Calculated properties

dihafnium nitride (Hf2N) [#164]
functional: DFT (PBEsol)
density: 13.50 g/cm³
energy above competing phases: 16 meV/atom
states at Fermi level: 0.89 per eV per atom

STe5 [#5], temperature: 300
functional: Boltzmann equation in r2SCAN+rVV10
remark: relaxed again to a b axis 7% shorter than its try's
mean lattice thermal conductivity at 300 K by the Boltzmann equation in r2SCAN: 1.40 W/(m K)
lattice thermal conductivity in its worst direction at 300 K by the Boltzmann equation in r2SCAN: 0.94 W/(m K)
ratio of the best direction's lattice thermal conductivity to the worst's at 300 K by the Boltzmann equation in r2SCAN: 2.15
mean width of the phonons, as a share of their frequency, at 300 K by the Boltzmann equation in r2SCAN: 2.39 %
share of the lattice thermal conductivity that is tunnelling between modes at 300 K by the Boltzmann equation in r2SCAN: 4.70 %